Compound	Symmetry	Method	Result
orthorhombic KNb5O13 (potassium niobium oxide)	Pbcm	r²SCAN	holes' distance to the next band at their edge 0.01 eV; electrons' least distance to the next band, among the states near their edge 0.00 eV; holes' least distance to the next band, among the states near their edge 0.00 eV; distance from the electrons' edge to the other spin's 0.00 eV; distance from the holes' edge to the other spin's 0.00 eV
triclinic I3P12Y	P-1	r2SCAN+rVV10	holes' distance to the next band at their edge 0.75 eV; electrons' least distance to the next band, among the states near their edge 0.19 eV; holes' least distance to the next band, among the states near their edge 0.57 eV; distance from the electrons' edge to the other spin's 0.00 eV; distance from the holes' edge to the other spin's 0.00 eV; mean mass of the heavier carrier 0.32 mₑ
tetragonal GeLi2O4Zn	I-4m2	r²SCAN	holes' distance to the next band at their edge 0.51 eV; electrons' least distance to the next band, among the states near their edge 3.21 eV; holes' least distance to the next band, among the states near their edge 0.43 eV
orthorhombic LaSnI5 (lanthanum tin iodide)	Cmcm	r2SCAN+rVV10	holes' distance to the next band at their edge 0.06 eV; electrons' least distance to the next band, among the states near their edge 0.52 eV; holes' least distance to the next band, among the states near their edge 0.00 eV; distance from the electrons' edge to the other spin's 0.00 eV; distance from the holes' edge to the other spin's 0.00 eV; mean electron mass within the layers 0.22 mₑ
monoclinic Li10Hf2MoN8 (lithium hafnium molybdenum nitride)	P2_1/m	r²SCAN	holes' distance to the next band at their edge 0.05 eV; electrons' least distance to the next band, among the states near their edge 0.12 eV; holes' least distance to the next band, among the states near their edge 0.00 eV; distance from the electrons' edge to the other spin's 0.00 eV; distance from the holes' edge to the other spin's 0.00 eV
orthorhombic ClInSe	Pmmn	r2SCAN+rVV10	holes' distance to the next band at their edge 1.09 eV; electrons' least distance to the next band, among the states near their edge 0.05 eV; holes' least distance to the next band, among the states near their edge 0.91 eV; mean electron mass within the layers 0.27 mₑ
tetragonal Sr3PbS4 (strontium lead sulfide)	P4/mmm	r²SCAN	holes' distance to the next band at their edge 1.33 eV; electrons' least distance to the next band, among the states near their edge 1.07 eV; holes' least distance to the next band, among the states near their edge 1.24 eV; distance from the electrons' edge to the other spin's 0.00 eV; distance from the holes' edge to the other spin's 0.00 eV; mean mass of the heavier carrier 0.28 mₑ
rhombohedral P2Se6Zn2	R-3	r2SCAN+rVV10	holes' distance to the next band at their edge 0.68 eV; electrons' least distance to the next band, among the states near their edge 0.80 eV; holes' least distance to the next band, among the states near their edge 0.39 eV; distance from the electrons' edge to the other spin's 0.00 eV; distance from the holes' edge to the other spin's 0.00 eV; mean hole mass within the layers 0.46 mₑ
tetragonal Br2O2Sr2Zn	I4/mmm	r2SCAN+rVV10	holes' distance to the next band at their edge 1.53 eV; electrons' least distance to the next band, among the states near their edge 1.09 eV; holes' least distance to the next band, among the states near their edge 1.47 eV; distance from the electrons' edge to the other spin's 0.00 eV; distance from the holes' edge to the other spin's 0.00 eV; mean mass of the heavier carrier 0.74 mₑ
monoclinic AsH7Si7	Pm	r2SCAN+rVV10	holes' distance to the next band at their edge 0.45 eV; electrons' least distance to the next band, among the states near their edge 0.98 eV; holes' least distance to the next band, among the states near their edge 0.21 eV; distance from the electrons' edge to the other spin's 0.00 eV; distance from the holes' edge to the other spin's 0.00 eV
trigonal Mg2BiI (magnesium bismuth iodide)	P-3m1	r2SCAN+rVV10	holes' distance to the next band at their edge 0.00 eV; electrons' least distance to the next band, among the states near their edge 0.07 eV; holes' least distance to the next band, among the states near their edge 0.00 eV; limited density-of-states mass of the electrons 1.29 mₑ
monoclinic Br2HgI3La	Pm	r2SCAN+rVV10	holes' distance to the next band at their edge 0.09 eV; electrons' least distance to the next band, among the states near their edge 0.39 eV; holes' least distance to the next band, among the states near their edge 0.00 eV; distance from the electrons' edge to the other spin's 0.00 eV; distance from the holes' edge to the other spin's 0.00 eV; mean electron mass within the layers 0.50 mₑ
trigonal Ag2I2TeZn	P3m1	r2SCAN+rVV10	holes' distance to the next band at their edge 0.00 eV; electrons' least distance to the next band, among the states near their edge 0.38 eV; holes' least distance to the next band, among the states near their edge 0.00 eV; distance from the electrons' edge to the other spin's 0.00 eV; distance from the holes' edge to the other spin's 0.00 eV
tetragonal Ba4SnS5 (barium tin sulfide)	I4/mmm	a calculation of effective masses (r2SCAN on HSE06's structure, without spin-orbit coupling)	holes' distance to the next band at their edge 1.35 eV; electrons' least distance to the next band, among the states near their edge 0.89 eV; holes' least distance to the next band, among the states near their edge 1.23 eV; mean mass of the heavier carrier in r2SCAN 0.30 mₑ
Pb2HfTiO6	P4mm	r²SCAN	holes' distance to the next band at their edge 0.00 eV; electrons' least distance to the next band, among the states near their edge 0.09 eV; holes' least distance to the next band, among the states near their edge 0.00 eV
orthorhombic TlPb2Nb3O10 (thallium lead niobium oxide)	Pmc2_1	r²SCAN	holes' distance to the next band at their edge 0.00 eV; electrons' least distance to the next band, among the states near their edge 0.01 eV; holes' least distance to the next band, among the states near their edge 0.00 eV; distance from the electrons' edge to the other spin's 0.00 eV; distance from the holes' edge to the other spin's 0.00 eV